formula	case	method	remark	result
threefold-coordinated C atom (Si_3≡C•) near the interface of SiO2 on polar 4H-SiC faces	0.8 Å into the 4H-SiC from interface 2, the C face, (000-1), of 4H-SiC against SiO2, total charge 0, reaction: C• + HF → C-F + H	RPBE + transition-state theory with a kT/h prefactor	one path at one site in one model; not checked against measurements	base-10 logarithm of the zero-point-corrected forward rate in s⁻¹ at 125 °C -13.8; base-10 logarithm of the zero-point-corrected forward rate in s⁻¹ at 400 °C -2.7; log10(k_rev/s⁻¹) with zero-point energy correction at 125 °C 1.1; log10(k_rev/s⁻¹) with zero-point energy correction at 400 °C 6.2
threefold-coordinated Si atom bonded to two Si and one O, close to the SiO2/Si(001) interface	1.2 Å into the Si from interface 1, total charge 0, reaction: Si• + H2 → Si-H + H	r2SCAN + transition-state theory with a kT/h prefactor	one path at one site in one model; the released atom ends up bonded, not free; the same calculation in HSE06 missed its lab check	base-10 logarithm of the zero-point-corrected forward rate in s⁻¹ at 125 °C 4.0; base-10 logarithm of the zero-point-corrected forward rate in s⁻¹ at 400 °C 7.9; log10(k_rev/s⁻¹) with zero-point energy correction at 125 °C -0.6; log10(k_rev/s⁻¹) with zero-point energy correction at 400 °C 5.1
near-interface Si dangling bond with two Si and one O back-bonds at SiO2 on Si-strained Si0.75Ge0.25(001)	0.7 Å into the Si0.75Ge0.25 from interface 2, total charge 0, reaction: Si-H → bare Si + H in a nearby bond	r2SCAN + transition-state theory with a kT/h prefactor	one path at one site in one model; the same calculation in HSE06 missed its lab check	base-10 logarithm of the zero-point-corrected forward rate in s⁻¹ at 125 °C -22.4; base-10 logarithm of the zero-point-corrected forward rate in s⁻¹ at 400 °C -7.7; log10(k_rev/s⁻¹) with zero-point energy correction at 125 °C 4.0; log10(k_rev/s⁻¹) with zero-point energy correction at 400 °C 7.9
oxygen vacancy near the a-Al2O3/a-InGa3Zn2O8 interface	0.4 Å into the amorphous Al2O3 from interface 2, total charge +1, reaction: H in the O vacancy → the vacancy + H on a nearby anion	HSE06 + transition-state theory with a kT/h prefactor	one path at one site in one model; not checked against measurements	base-10 logarithm of the zero-point-corrected forward rate in s⁻¹ at 125 °C -8.6; base-10 logarithm of the zero-point-corrected forward rate in s⁻¹ at 400 °C 0.4
near-interface trivalent silicon (two N back bonds, one O back bond), Si4O5N2 on Si(001)	4.1 Å into the amorphous Si4O5N2 from interface 1, total charge 0, reaction: Si-F + H2O → Si-OH + HF	HISS + transition-state theory with a kT/h prefactor	one path at one site in one model; an end point may not be fully relaxed; not checked against measurements	base-10 logarithm of the zero-point-corrected forward rate in s⁻¹ at 125 °C -8.3; base-10 logarithm of the zero-point-corrected forward rate in s⁻¹ at 400 °C 0.6
oxygen vacancy near the a-HfO2/a-In3GaZn2O8 interface	2.0 Å into the amorphous HfO2 from interface 1, total charge +2, reaction: H in the O vacancy + H on a nearby anion → the vacancy + H2	HSE06 + transition-state theory with a kT/h prefactor	one path at one site in one model; not checked against measurements	base-10 logarithm of the zero-point-corrected forward rate in s⁻¹ at 125 °C 7.2; base-10 logarithm of the zero-point-corrected forward rate in s⁻¹ at 400 °C 9.8; log10(k_rev/s⁻¹) with zero-point energy correction at 125 °C 10.1; log10(k_rev/s⁻¹) with zero-point energy correction at 400 °C 11.5
an O vacancy near the interface of amorphous Al2O3 on amorphous InGaZnO4	1.4 Å into the amorphous Al2O3 from interface 2, total charge +2, reaction: H in the O vacancy + H on a nearby anion → the vacancy + H2	HSE06 + transition-state theory with a kT/h prefactor	one path at one site in one model; the start differs between HSE06 and r2SCAN; not checked against measurements	base-10 logarithm of the zero-point-corrected forward rate in s⁻¹ at 125 °C -3.7; base-10 logarithm of the zero-point-corrected forward rate in s⁻¹ at 400 °C 3.3
an O vacancy near the interface of amorphous ZrO2 on amorphous SiO2	0.3 Å into the amorphous ZrO2 from interface 1, total charge +1, reaction: H in the O vacancy → the vacancy + H on a nearby anion	HISS + transition-state theory with a kT/h prefactor	one path at one site in one model; may include a change elsewhere in the stack; not checked against measurements	base-10 logarithm of the zero-point-corrected forward rate in s⁻¹ at 125 °C -14.7; base-10 logarithm of the zero-point-corrected forward rate in s⁻¹ at 400 °C -3.2
Si dangling bond (two Si and one O back bonds) near the interface of HfO2 on Si(001) with a SiO2 interlayer	0.5 Å into the Si from interface 4, the lower (001) face of Si against SiO2, total charge 0, reaction: Si-H + H2S → Si-SH + H2	HSE06 + transition-state theory with a kT/h prefactor	one path at one site in one model; not checked against measurements	base-10 logarithm of the zero-point-corrected forward rate in s⁻¹ at 125 °C -6.8; base-10 logarithm of the zero-point-corrected forward rate in s⁻¹ at 400 °C 1.5
regular Hf–O bond near the interface between amorphous In2O3 and amorphous HfO2 on top of it	2.0 Å into the amorphous HfO2 from interface 1, total charge 0, reaction: Hf-O + H2 → Hf-H + H-O	r2SCAN + transition-state theory with a kT/h prefactor	one path at one site in one model; an end point may not be fully relaxed; not checked against measurements	base-10 logarithm of the zero-point-corrected forward rate in s⁻¹ at 125 °C -4.9; base-10 logarithm of the zero-point-corrected forward rate in s⁻¹ at 400 °C 2.6
V_N near the Si3N4/GaN interface on the polar faces of GaN	1.2 Å into the amorphous Si3N4 from interface 1, the Ga face, (0001), of GaN against Si3N4, total charge +1, reaction: the N vacancy + H2 → 2 H on its cations	HISS + transition-state theory with a kT/h prefactor	one path at one site in one model; not checked against measurements	base-10 logarithm of the zero-point-corrected forward rate in s⁻¹ at 125 °C 7.2; base-10 logarithm of the zero-point-corrected forward rate in s⁻¹ at 400 °C 9.8; log10(k_rev/s⁻¹) with zero-point energy correction at 125 °C -19.0; log10(k_rev/s⁻¹) with zero-point energy correction at 400 °C -5.7
O vacancy near the interface of monoclinic HfO2(001) on amorphous SiO2	0.7 Å into the monoclinic HfO2 from interface 1, total charge +2, reaction: H in the O vacancy + H on a nearby anion → the vacancy + H2	r2SCAN + transition-state theory with a kT/h prefactor	one path at one site in one model; not checked against measurements	base-10 logarithm of the zero-point-corrected forward rate in s⁻¹ at 125 °C 2.9; base-10 logarithm of the zero-point-corrected forward rate in s⁻¹ at 400 °C 7.2; log10(k_rev/s⁻¹) with zero-point energy correction at 125 °C 9.0; log10(k_rev/s⁻¹) with zero-point energy correction at 400 °C 10.9